First-principles data

When the reaction [C6H5N]H* + MoCl5 → [C6H5N]MoCl4* + HCl at a full inhibitor layer of aniline (bound by aniline + OH* → C6H6N* + H2O; 4.9 per nm²) on hydroxylated wurtzite ZnO(0001) (5.6 bridging OH/nm²) (1.44 nm² cell, gas at 10 Pa) is calculated with transition-state theory on optB88-vdW//r2SCAN+rVV10 (remark: not checked against measurements; from a constrained structure, not a true saddle; the polar slab has an unscreened field; with estimated vibrations), the log10 of the reaction probability per collision (400 °C) is -31.6. When the reaction [C4H9S]* + HfCp(OMe)3 → OMe* + [C4H9S]Hf(C5H5)(OMe)2 (HfCp(OMe)3 = (cyclopentadienyl)trimethoxohafnium) at a full inhibitor layer of butanethiol (bound by BuSH + OH* → C4H9S* + H2O; 3.3 per nm²) on amorphous HfO2 with 6.7 OH per nm² (1.19 nm² cell) is calculated with r2SCAN+rVV10 (remark: not checked against measurements; from a constrained structure, not a true saddle; one patch of a glass that a learned potential made), the transition-state energy (relative to the separated reactants) is -0.53 eV and the activation barrier (from the adsorbed state) is 0.22 eV. We ran rev-vdW-DF2//r2SCAN+rVV10 on the reaction C4H9S* + H2 → BuSH + H* at a full inhibitor layer of butanethiol (bound by BuSH → C4H9S* + ½ H2; 5.4 per nm²) on Pt (111), bare (1.67 nm² cell) (remark: r2SCAN+rVV10 missed its lab check on layers' densities and losses; the reference surface relaxed to a lower form) and found that its reaction energy (from the separated reactants to the adsorbed products) is 0.56 eV, its reaction energy (from the separated reactants to the separated products) is 1.03 eV and its desorption energy of the gaseous product is 0.47 eV. We ran transition-state theory on rev-vdW-DF2//r2SCAN+rVV10 on tetrakis(dimethylamido)hafnium adsorbed on a full inhibitor layer of (dimethylamino)trimethylsilane (bound by SiMe3(NMe2) + H* → SiC3H9* + C2H7N; 3.4 per nm²), less one molecule per cell, on (2×1)-reconstructed Si(100) with each dimer capped by one OH and one H (OH groups all on the same side of the row) (1.18 nm² cell, gas at 10 Pa) (remark: not checked against measurements; with estimated vibrations) and found that its log10 of the equilibrium fractional coverage by the intact molecule, ignoring reactions (250 °C) is -8.5. We ran transition-state theory on r2SCAN+rVV10 on the reaction Ru(acac)3 → Ru(acac)2* + acac* (Ru(acac)3 = tris(acetylacetonato)ruthenium) on W (110), bare (1.48 nm² cell, gas at 10 Pa) (remark: this method missed its lab check on sticking probabilities; a higher saddle may lie on the way; a lower path may exist; a structure isn't fully relaxed; crowded by its periodic images; the adsorbed molecule has a nearly broken bond; the product can fall back, so it assumes a further step that takes 1 s) and found that its log10 of the net rate per site in s⁻¹, ignoring competing reactions (150 °C) is -6.7, its log10 of the net rate per site in s⁻¹, ignoring competing reactions (250 °C) is -5.0, its log10 of the net rate per site in s⁻¹, ignoring competing reactions (350 °C) is -3.8 and its log10 of the net rate per site in s⁻¹, ignoring competing reactions (450 °C) is -3.0. We ran transition-state theory on r2SCAN+rVV10 on the reaction Si(OH)(OtBu)3 → Si(OtBu)3* + OH* (Si(OH)(OtBu)3 = tris(tert-butoxy)(hydroxy)silane) on Cu (111), bare (1.48 nm² cell, gas at 10 Pa) (remark: this method missed its lab check on sticking probabilities; with estimated vibrations) and found that its log10 of the prefactor of the reaction from the adsorbed state in s⁻¹ (250 °C) is 12.7 and its log10 of the rate constant of the reaction from the adsorbed state in s⁻¹ (250 °C) is -0.6. When the reaction Si-H* + RuCp2 → Si-Ru(C5H5)* + CpH (RuCp2 = bis(cyclopentadienyl)ruthenium) on SiO2(101) (α-cristobalite, 4.9 Si-H/nm²) (1.63 nm² cell) is calculated with r2SCAN+rVV10 (remark: this method missed its lab check on barriers), the activation barrier (from the adsorbed state) is 2.42 eV and the transition-state energy (relative to the separated reactants) is 1.94 eV. We ran HSE06-D3(BJ)//r2SCAN+rVV10 on the reaction Ru(cymene)(chd) → Ru(cymene)* + chd (Ru(cymene)(chd) = (1,3-cyclohexadiene)(p-cymene)ruthenium) on hydroxylated (-111) surface of monoclinic ZrO2, with 4.5 bridging OH groups per nm² (1.33 nm² cell) (remark: r2SCAN+rVV10 missed its lab check on barriers; a higher saddle may lie on the way; a lower path may exist; an approximate top, which may be no true saddle; crowded by its periodic images; other bonds change too) and found that its activation barrier (from the adsorbed state) is 2.42 eV and its transition-state energy (relative to the separated reactants) is 0.94 eV. We ran transition-state theory on rev-vdW-DF2//r2SCAN+rVV10 on TiI4 adsorbed on a full inhibitor layer of butanethiol (bound by BuSH → C4H9S* + ½ H2; 5.7 per nm²) on Ru (0001), bare (1.57 nm² cell, gas at 10 Pa) (remark: not checked against measurements; with estimated vibrations) and found that its log10 of the equilibrium fractional coverage by the intact molecule, ignoring reactions (400 °C) is -9.4. We ran transition-state theory on optB88-vdW//r2SCAN+rVV10 on the reaction MoOCl4 → MoOCl3* + Cl* at a full inhibitor layer of 3-hexyne (bound by hexyne → C6H9* + ½ H2; 2.8 per nm²), less one molecule per cell, on clean TiN (100) facet (1.78 nm² cell, gas at 10 Pa) (remark: not checked against measurements; its electronic state is in doubt; with estimated vibrations) and found that its Arrhenius activation energy of the reaction from the adsorbed state (400 °C) is 0.59 eV, its log10 of the rate constant of the reaction from the adsorbed state in s⁻¹ (400 °C) is 8.8, its log10 of the reverse rate constant in s⁻¹ (400 °C) is 11.2 and its log10 of the forward rate per site in s⁻¹, ignoring the reverse reaction (400 °C) is 4.1. When the reaction [C5H14NSi]* + Hf(NMe2)4 → NMe2* + [C5H14NSi]Hf(NMe2)3* (Hf(NMe2)4 = tetrakis(dimethylamido)hafnium) at a full inhibitor layer of (dimethylamino)trimethylsilane (bound by SiMe3(NMe2) → SiC5H14N* + ½ H2; 1.9 per nm²) on pristine cubic TaN(100), distorted (1.54 nm² cell, gas at 10 Pa) is calculated with transition-state theory on r2SCAN+rVV10 (remark: not checked against measurements; an upper limit; from a constrained structure, not a true saddle; its electronic state is in doubt; the final products' energy is unknown; the ideal slab's distortion is peculiar to this cell; the true top may be higher; with estimated vibrations), the log10 of the net rate per site in s⁻¹, ignoring competing reactions (150 °C) is -29.1, the log10 of the net rate per site in s⁻¹, ignoring competing reactions (250 °C) is -25.2 and the log10 of the net rate per site in s⁻¹, ignoring competing reactions (350 °C) is -22.5. We ran r2SCAN+rVV10 on the reaction Ru(tmm)(CO)3 → Ru(tmm)(CO)2* + CO (Ru(tmm)(CO)3 = tricarbonyl(trimethylenemethane)ruthenium) at a full inhibitor layer of aniline (bound by aniline + OH* → C6H6N* + H2O; 3.6 per nm²) on native cobalt oxide, modelled as wurtzite CoO(0001) with 5.7 bridging OH/nm² (1.40 nm² cell) (remark: not checked against measurements; from a constrained structure, not a true saddle) and found that its transition-state energy (relative to the separated reactants) is 1.80 eV, its activation barrier (from the adsorbed state) is 2.49 eV and its shift of the transition-state energy by the inhibitor (inhibited less uninhibited surface, each at its best site) is 1.11 eV. We ran optB88-vdW//r2SCAN+rVV10 on the reaction O-H* + MoF6 → O-MoF5* + HF on hydroxylated rutile SnO2(110) with terminal and bridging OH at 4.7 and 4.7 per nm² respectively (1.29 nm² cell) (remark: r2SCAN+rVV10 missed its lab check on barriers; a lower path may exist; a proton moves first, over the path's highest saddle; sensitive to the slab's thickness) and found that its transition-state energy of a proton's move on adsorption (relative to the separated reactants) is -0.25 eV. When the reaction Co(C5H5)(CO)* + H2 → Co(C5H5)(CO)(H2) (which leaves the surface, with the co-reactant's H-H bond parted) on amorphous Si3N4 with 4.3 NH2 and 4.3 NH per nm², carrying the product of CoCp(CO)2 → Co(C5H5)(CO)* + CO (1.16 nm² cell, gas at 10 Pa) is calculated with transition-state theory on HSE06-D3(BJ)//r2SCAN+rVV10 (remark: not checked against measurements; a structure isn't fully relaxed; its edge-sharing tetrahedra may be unusually reactive; one patch of a glass that a learned potential made; the precursor's own reaction is doubtful; the slab has a lower form), the Arrhenius activation energy of desorption of the gaseous product (250 °C) is 0.51 eV and the log10 of the rate constant of desorption of the gaseous product in s⁻¹ (250 °C) is 12.0. We ran transition-state theory on optB88-vdW//r2SCAN+rVV10 on the reaction [C4H12NSi]* + Hf(NMe2)4 → NMe2* + [C4H12NSi]Hf(NMe2)3* (Hf(NMe2)4 = tetrakis(dimethylamido)hafnium) at a full inhibitor layer of (dimethylamino)trimethylsilane (bound by SiMe3(NMe2) → SiC4H12N* + CH3*; 1.1 per nm²) on bare WC(0001), W termination (0.88 nm² cell, gas at 10 Pa) (remark: not checked against measurements; from a constrained structure, not a true saddle; the final products' energy is unknown; with estimated vibrations) and found that its log10 of the net rate per site in s⁻¹, ignoring competing reactions (150 °C) is -34.9, its log10 of the net rate per site in s⁻¹, ignoring competing reactions (250 °C) is -29.6 and its log10 of the net rate per site in s⁻¹, ignoring competing reactions (350 °C) is -25.9. When the reaction Ru(cymene)* + H2 → Ru(H2)* + cymene on amorphous MoO3 with 4.1 OH per nm² (a model of molybdenum's native oxide), carrying the product of Ru(cymene)(chd) → Ru(cymene)* + chd (1.46 nm² cell, gas at 10 Pa) is calculated with transition-state theory on rev-vdW-DF2//r2SCAN+rVV10 (remark: not checked against measurements; a lower path may exist; from a constrained structure, not a true saddle; one patch of a glass that a learned potential made; the precursor's own reaction is doubtful; with estimated vibrations), the log10 of the reaction probability per collision (250 °C) is -12.3.